First-principles data

Crystal; Case; Theory; Remark; Formation energy (gas-phase references: CH4, SiH4, H2) [eV]; Change in adsorption energy relative to the clean surface (positive = weaker binding) [eV]
adsorbed SiH2CH3 on the silicon-terminated (111) surface of CoSi2 already bearing 5.4 CH3 per square nanometer; periodic surface cell of 1.12 square nanometres; optB88-vdW//rev-vdW-DF2; "the same calculation in rev-vdW-DF2 missed its lab check on clean surfaces; the surface itself rearranges"; -0.55; 0.03